First-principles data

GGA-PBE run on antiperovskite Ca₃GeN finished: calculated density = 3.07 g/cc, energy relative to competing phases = -17 meV atom⁻¹, cohesive energy of the solid = 3.68 eV atom⁻¹, DOS at the Fermi level = 0.89 per eV per atom
r²SCAN run on CuAgSe (space group P2₁2₁2₁) finished: magnetization M = 0.00 μ_B/atom